At the r2SCAN on r2SCAN+rVV10 geometries level, a Mo atom (in ClMoO2; bonded to 2 O and Cl, and to O and Mo of the surface) of the adsorbed product of the step MoO2Cl2 → MoO2Cl* + Cl* on Mo(110) surface with a 1/2 ML (2×1) oxygen overlayer in threefold sites (adsorbed at an areal density of 0.89/nm²) (remark: the product may have lower forms) shows a Bader charge of Mo (ground state) of 1.98 e, a Bader charge of Mo (with the core hole, counting its charge) of 1.54 e and an adsorbate's gain of Bader electrons with the core hole (which overstates the charge transfer) of 1.21.